DFT results

bare wurtzite ZnO(10$\bar{1}$0), ordered monolayer of the carboxylic acid C12H24O3 (R-COOH → RCOO* + H*, R = 11-hydroxyundecyl, H* on a surface anion), 2.98 molecules per square nanometre, with 1 in the computational cell by rev-vdW-DF2 (remark: not checked against measurements) => ΔE$_{rxn}$ per molecule (vs uncoated surface + gas, negative if favourable) -3.18 eV, reaction energy per unit area relative to the uncoated surface and gas-phase molecules (negative = favorable) -9.5 eV/nm²
unmodified MgO (100) surface, ordered monolayer of the phosphonic acid C10H6F17O3P (R-PO(OH)2 → RPO3H* + H*, R = 1H,1H,2H,2H-perfluorodecyl, H* on a surface anion), 3.25 molecules per square nanometre, with 2 in the computational cell by r²SCAN+rVV10 on rev-vdW-DF2 geometries (remark: not checked against measurements) => ΔE$_{rxn}$ per molecule (vs uncoated surface + gas, negative if favourable) -3.24 eV
(111) face of bare silver, ordered monolayer of the phosphonic acid C4H11O3P (R-PO(OH)2 → RPO3* + H2, R = butyl), 4.63 molecules per square nanometre, with 1 in the computational cell by BEEF-vdW on rev-vdW-DF2 geometries (remark: not checked against measurements) => ΔE$_{rxn}$ per molecule (vs uncoated surface + gas, negative if favourable) 0.61 eV, work function of the surface without the monolayer 4.64 eV
unmodified GaN (10$\bar{1}$0) surface, ordered monolayer of the thiol C2H6S (R-SH → RS* + H*, R = ethyl, H* on a surface anion), 3.04 molecules per square nanometre, with 1 in the computational cell by rev-vdW-DF2 (remark: not checked against measurements) => ΔE$_{rxn}$ per molecule (vs uncoated surface + gas, negative if favourable) -2.83 eV, reaction energy per unit area relative to the uncoated surface and gas-phase molecules (negative = favorable) -8.6 eV/nm²
hydroxylated monoclinic HfO2(001), with 7.6 bridging OH per nm², ordered monolayer of the silanetriol C18H40O3Si (O-H* + R-Si(OH)3 → O-Si(OH)2R* + H2O, R = octadecyl), 3.79 molecules per nm², 1 per cell by rev-vdW-DF2 (remark: not checked against measurements; the silanes aren't cross-linked) => ΔE$_{rxn}$ per molecule (vs uncoated surface + gas, negative if favourable) -2.55 eV, reaction energy per unit area relative to the uncoated surface and gas-phase molecules (negative = favorable) -9.7 eV/nm²
(111) face of bare platinum, ordered monolayer of the carboxylic acid C8H8O2 (R-COOH → RCOO* + ½ H2, R = benzyl), 5 molecules per square nanometre, with 2 in the computational cell by rev-vdW-DF2 (remark: not checked against measurements) => ΔE$_{rxn}$ per molecule (vs uncoated surface + gas, negative if favourable) -0.53 eV, reaction energy per unit area relative to the uncoated surface and gas-phase molecules (negative = favorable) -2.7 eV/nm², work function of the surface without the monolayer 5.99 eV
unpassivated (110) face of rutile-structured TiO$_{2}$, ordered monolayer of the thiol C12H10S (R-SH → RS* + H*, R = biphenyl-4-yl, H* on a surface anion), 2.61 molecules per square nanometre, with 1 in the computational cell by rev-vdW-DF2 (remark: not checked against measurements; sensitive to the slab's thickness) => ΔE$_{rxn}$ per molecule (vs uncoated surface + gas, negative if favourable) -1.44 eV, reaction energy per unit area relative to the uncoated surface and gas-phase molecules (negative = favorable) -3.8 eV/nm²
bare Ta(110), ordered monolayer of the phosphonic acid C11H23O3P (R-PO(OH)2 → RPO3H* + ½ H2, R = undec-10-enyl), 4.35 molecules per nm², 1 per cell by rev-vdW-DF2 (remark: not checked against measurements) => ΔE$_{rxn}$ per molecule (vs uncoated surface + gas, negative if favourable) -3.85 eV, reaction energy per unit area relative to the uncoated surface and gas-phase molecules (negative = favorable) -16.7 eV/nm², work function of the surface without the monolayer 4.98 eV
unpassivated (110) face of rutile-structured SnO$_{2}$, ordered monolayer of the carboxylic acid C5H10O2 (R-COOH → RCOO* + H*, R = butyl, H* on a surface anion), 4.66 molecules per square nanometre, with 2 in the computational cell by BEEF-vdW on rev-vdW-DF2 geometries (remark: not checked against measurements; sensitive to the slab's thickness; not every molecule is bonded to the surface; protons moved, so the layer isn't quite the equation's product) => ΔE$_{rxn}$ per molecule (vs uncoated surface + gas, negative if favourable) -1.76 eV
unmodified RuAl (110) surface, ordered monolayer of the thiol C11H24S (R-SH → RS* + ½ H2, R = undecyl), 3.99 molecules per square nanometre, with 1 in the computational cell by r²SCAN+rVV10 on rev-vdW-DF2 geometries (remark: not checked against measurements; r2SCAN+rVV10's magnetism here may be an artefact) => ΔE$_{rxn}$ per molecule (vs uncoated surface + gas, negative if favourable) -3.14 eV, work function of the surface without the monolayer 4.81 eV
(111) face of bare palladium, ordered monolayer of the carboxylic acid C7H6O2 (R-COOH → RCOO* + ½ H2, R = phenyl), 4.36 molecules per square nanometre, with 2 in the computational cell by r²SCAN+rVV10 on rev-vdW-DF2 geometries (remark: not checked against measurements; r2SCAN+rVV10's magnetism here may be an artefact) => ΔE$_{rxn}$ per molecule (vs uncoated surface + gas, negative if favourable) -0.79 eV, work function of the surface without the monolayer 5.34 eV
unmodified TiN (100) surface, ordered monolayer of the phosphonic acid C11H23O3P (R-PO(OH)2 → RPO3H* + ½ H2, R = undec-10-enyl), 4.48 molecules per square nanometre, with 2 in the computational cell by BEEF-vdW on rev-vdW-DF2 geometries (remark: not checked against measurements) => ΔE$_{rxn}$ per molecule (vs uncoated surface + gas, negative if favourable) -3.04 eV, work function of the surface without the monolayer 3.14 eV
unmodified AlN (10$\bar{1}$0) surface, ordered monolayer of the carboxylic acid C7H5F9O2 (R-COOH → RCOO* + H*, R = 1H,1H,2H,2H-perfluorohexyl, H* on a surface anion), 3.24 molecules per square nanometre, with 1 in the computational cell by rev-vdW-DF2 (remark: not checked against measurements) => ΔE$_{rxn}$ per molecule (vs uncoated surface + gas, negative if favourable) -5.04 eV, reaction energy per unit area relative to the uncoated surface and gas-phase molecules (negative = favorable) -16.3 eV/nm²
(111) face of bare rhodium, ordered monolayer of the alcohol C10H5F17O (R-OH → RO* + ½ H2, R = 1H,1H,2H,2H-perfluorodecyl), 2.68 molecules per square nanometre, with 1 in the computational cell by rev-vdW-DF2 (remark: not checked against measurements) => ΔE$_{rxn}$ per molecule (vs uncoated surface + gas, negative if favourable) -0.96 eV, reaction energy per unit area relative to the uncoated surface and gas-phase molecules (negative = favorable) -2.6 eV/nm², work function of the surface without the monolayer 5.45 eV
bare Re(0001), ordered monolayer of the thiol C10H5F17S (R-SH → RS* + ½ H2, R = 1H,1H,2H,2H-perfluorodecyl), 3.05 molecules per nm², 1 per cell by rev-vdW-DF2 (remark: not checked against measurements) => ΔE$_{rxn}$ per molecule (vs uncoated surface + gas, negative if favourable) -2.72 eV, reaction energy per unit area relative to the uncoated surface and gas-phase molecules (negative = favorable) -8.3 eV/nm², work function of the surface without the monolayer 5.26 eV
bare monoclinic ZrO2(001), ordered monolayer of the alcohol C8H18O (R-OH → RO* + H*, R = octyl, H* on a surface anion), 2.48 molecules per nm², 2 per cell by rev-vdW-DF2 (remark: not checked against measurements; the surface may rebuild to a lower form) => ΔE$_{rxn}$ per molecule (vs uncoated surface + gas, negative if favourable) -2.53 eV, reaction energy per unit area relative to the uncoated surface and gas-phase molecules (negative = favorable) -6.3 eV/nm²
unpassivated (110) face of rutile-structured GeO$_{2}$, ordered monolayer of C6H6O (R-OH → RO* + H*, R = phenyl, H* on a surface anion), 2.8 molecules per square nanometre, with 1 in the computational cell by optB88-vdW on rev-vdW-DF2 geometries (remark: not checked against measurements; sensitive to the slab's thickness) => ΔE$_{rxn}$ per molecule (vs uncoated surface + gas, negative if favourable) -1.92 eV
unmodified ZrN (100) surface, ordered monolayer of the phosphonic acid C4H11O3P (R-PO(OH)2 → RPO3H* + ½ H2, R = butyl), 3.18 molecules per square nanometre, with 1 in the computational cell by rev-vdW-DF2 (remark: not checked against measurements) => ΔE$_{rxn}$ per molecule (vs uncoated surface + gas, negative if favourable) -4.15 eV, reaction energy per unit area relative to the uncoated surface and gas-phase molecules (negative = favorable) -13.2 eV/nm², work function of the surface without the monolayer 2.73 eV
(111) face of bare iridium, ordered monolayer of the phosphonic acid C12H11O3P (R-PO(OH)2 → RPO3H* + ½ H2, R = biphenyl-4-yl), 3.93 molecules per square nanometre, with 2 in the computational cell by optB88-vdW on rev-vdW-DF2 geometries (remark: not checked against measurements; a thicker slab probably binds a little more strongly) => ΔE$_{rxn}$ per molecule (vs uncoated surface + gas, negative if favourable) -2.45 eV
bare β-Ga2O3(010), ordered monolayer of the carboxylic acid C7H6O2 (R-COOH → RCOO* + H*, R = phenyl, H* on a surface anion), 1.46 molecules per nm², 1 per cell by BEEF-vdW on rev-vdW-DF2 geometries (remark: not checked against measurements; the uncoated surface has a lower, rebuilt form) => ΔE$_{rxn}$ per molecule (vs uncoated surface + gas, negative if favourable) -2.86 eV
4H-SiC(0001):OH, with a 1:1 ratio of OH to top-layer Si atoms, ordered monolayer of the aminosilane C16H34F3NSi (O-H* + R-SiMe2(NMe2) → O-SiMe2R* + HNMe2, R = 12,12,12-trifluorododecyl), 2.44 molecules per square nanometre, with 1 in the computational cell by r²SCAN+rVV10 on rev-vdW-DF2 geometries (remark: not checked against measurements; on the hexagonally stacked one of this polytype's two terraces) => ΔE$_{rxn}$ per molecule (vs uncoated surface + gas, negative if favourable) -1.09 eV
clean α-Al$_{2}$O$_{3}$(0001) surface, ordered monolayer of the carboxylic acid C7HF5O2 (R-COOH → RCOO* + H*, R = pentafluorophenyl, H* on a surface anion), 2.56 molecules per square nanometre, with 1 in the computational cell by r²SCAN+rVV10 on rev-vdW-DF2 geometries (remark: not checked against measurements) => ΔE$_{rxn}$ per molecule (vs uncoated surface + gas, negative if favourable) -2.83 eV
(0001) face of bare titanium, ordered monolayer of the thiol C12H26S (R-SH → RS* + ½ H2, R = dodecyl), 5.39 molecules per square nanometre, with 2 in the computational cell by optB88-vdW on rev-vdW-DF2 geometries (remark: not checked against measurements; r2SCAN+rVV10's magnetism here may be an artefact; without spin, though the layer may be magnetic) => ΔE$_{rxn}$ per molecule (vs uncoated surface + gas, negative if favourable) -4.14 eV
bare Al(111), ordered monolayer of the sulfonic acid C10H5F17O3S (R-SO3H → RSO3* + ½ H2, R = 1H,1H,2H,2H-perfluorodecyl), 2.9 molecules per nm², 1 per cell by rev-vdW-DF2 (remark: not checked against measurements; a thicker slab binds a little more weakly) => ΔE$_{rxn}$ per molecule (vs uncoated surface + gas, negative if favourable) -2.67 eV, reaction energy per unit area relative to the uncoated surface and gas-phase molecules (negative = favorable) -7.7 eV/nm²
bare tetragonal SrTiO3(001), SrO-ended, ordered monolayer of the thiol C4H10S (R-SH → RS* + H*, R = butyl, H* on a surface anion), 4.95 molecules per square nanometre, with 3 in the computational cell by BEEF-vdW on rev-vdW-DF2 geometries (remark: not checked against measurements; protons moved, so the layer isn't quite the equation's product) => ΔE$_{rxn}$ per molecule (vs uncoated surface + gas, negative if favourable) -1.20 eV
bare Ni(111), ordered monolayer of the carboxylic acid C3H6O2 (R-COOH → RCOO* + ½ H2, R = ethyl), 5.5 molecules per nm², 2 per cell by optB88-vdW on rev-vdW-DF2 geometries (remark: not checked against measurements) => ΔE$_{rxn}$ per molecule (vs uncoated surface + gas, negative if favourable) -1.10 eV
(0001) face of bare ruthenium, ordered monolayer of the phosphonic acid C12H27O3P (R-PO(OH)2 → RPO3H* + ½ H2, R = dodecyl), 3.97 molecules per square nanometre, with 1 in the computational cell by BEEF-vdW on rev-vdW-DF2 geometries (remark: not checked against measurements) => ΔE$_{rxn}$ per molecule (vs uncoated surface + gas, negative if favourable) -2.29 eV, work function of the surface without the monolayer 5.23 eV
bare NiAl(110), ordered monolayer of the alkyne C10H18 (R-C≡CH → RCC* + ½ H2, R = octyl), 3.46 molecules per nm², 2 per cell by rev-vdW-DF2 (remark: not checked against measurements) => ΔE$_{rxn}$ per molecule (vs uncoated surface + gas, negative if favourable) -1.70 eV, reaction energy per unit area relative to the uncoated surface and gas-phase molecules (negative = favorable) -5.9 eV/nm², work function of the surface without the monolayer 4.89 eV
(110) face of bare molybdenum, ordered monolayer of the phosphonic acid C6H2F5O3P (R-PO(OH)2 → RPO3H* + ½ H2, R = pentafluorophenyl), 3.58 molecules per square nanometre, with 2 in the computational cell by rev-vdW-DF2 (remark: not checked against measurements) => ΔE$_{rxn}$ per molecule (vs uncoated surface + gas, negative if favourable) -3.08 eV, reaction energy per unit area relative to the uncoated surface and gas-phase molecules (negative = favorable) -11.0 eV/nm², work function of the surface without the monolayer 4.82 eV
bare tetragonal W$_{2}$N(001), of the β-Mo$_{2}$N type, ordered monolayer of the carboxylic acid C19H38O2 (R-COOH → RCOO* + ½ H2, R = octadecyl), 5.46 molecules per square nanometre, with 1 in the computational cell by r²SCAN+rVV10 on rev-vdW-DF2 geometries (remark: not checked against measurements; the uncoated surface has a lower, rebuilt form) => ΔE$_{rxn}$ per molecule (vs uncoated surface + gas, negative if favourable) -4.56 eV
hexagonal La$_{2}$O$_{3}$, clean (0001) surface, ordered monolayer of the thiol C8H18S (R-SH → RS* + H*, R = octyl, H* on a surface anion), 3.74 molecules per square nanometre, with 2 in the computational cell by r²SCAN+rVV10 on rev-vdW-DF2 geometries (remark: not checked against measurements; includes a rearrangement of the surface) => ΔE$_{rxn}$ per molecule (vs uncoated surface + gas, negative if favourable) -2.12 eV